DFT results

Within optB88-vdW, MgGa₂ intermetallic (No. 194) is found to have a D(E) averaged from about 0.2 eV below to about 0.2 eV above EF of 0.265 states/eV per atom.

Within PET-OMat-S+D3(BJ) (machine-learned potential), Zn₄HgSe₄Te (No. 8) is found to have an atomic volume of 24.9 Å³/atom.

Within MACE-MPA-0 (machine-learned potential), Mn substituting for Pt in PtNiCu2Al6 (Cm) (1 in 4) is found to have a substitutional energy of 2.08 eV.

Within PBEsol+D3(BJ), the (112̄0) face of GaAl₂As₃ (gallium aluminum arsenide) (No. 156) (4.0 Å slab) is found to have an electron affinity of 3.74 eV.

Within HSE06, the (001) face of La₂HfZrPt₂ intermetallic (No. 72) (9.3 Å slab) is found to have a D(E) averaged from about 0.2 eV below to about 0.2 eV above EF of 0.806 states/eV per atom.

The (100) surface of Tl4InBr5 (I4/m) (5.2 Å film) was studied in r2SCAN, where its electron affinity equals 2.69 eV.

Within mBEEF, Cl on the Te site (next to 3 Sn) in SnHfSe₂Te₂ (No. 156) (1 out of 8) (remark: doubtful: it includes the strain energy of another functional's geometry) is found to have a substitutional energy of -1.50 eV.

Co₃Si₂ (cobalt silicide) (No. 164) was studied in PBEsol, where its atomic volume equals 11.2 Å³/atom.

Within r2SCAN, Mo on the Zr site (13-fold site) in Co₂Zr₃Si₄ (cobalt zirconium silicide) (No. 12) (1 out of 9) is found to have a substitutional energy of 1.61 eV.

The (100) face of Y₂CuTe (yttrium copper telluride) (No. 63) (8.1 Å slab) was studied in PBEsol, where its D(E) averaged from about 0.2 eV below to about 0.2 eV above EF equals 0.968 states/eV per atom.

Within vdW-DF-cx, the (010) face of V₅Cu intermetallic (No. 65) (12.0 Å slab) is found to have a D(E) averaged from about 0.2 eV below to about 0.2 eV above EF of 1.588 states/eV per atom.

The (100) face of Ni₄ZnAl intermetallic (No. 12) (15.3 Å slab) was studied in HISS, where its calculated energy gap equals 0.00 eV.

Within PBEsol, Nb substituting for Ti (3-fold site) in WTiC2 (P31m) (1 in 9) is found to have a D(E) averaged from about 0.4 eV below to about 0.4 eV above EF of 0.466 states/eV per atom.

Within LDA, Si on the Sb site in YSbS₃ (No. 11) (1 out of 6) is found to have a net magnetic moment of the simulation cell (spin only) of 1 Bohr magnetons and a maximum site-projected spin moment of 0.423 Bohr magnetons.

A (110) thin film of Ta₅Mo₄Co intermetallic (ca. 9 Å thick, outermost cobalt exchanged for ruthenium) was studied in HSE06, where its net spin moment equals 0.11 μB per atom.

The (010) face of Hg₂Zn₃S₅ (mercury zinc sulfide) (No. 44) (9.9 Å slab) was studied in PET-OMat-S (machine-learned potential), where its surface energy γ equals 0.22 J/m².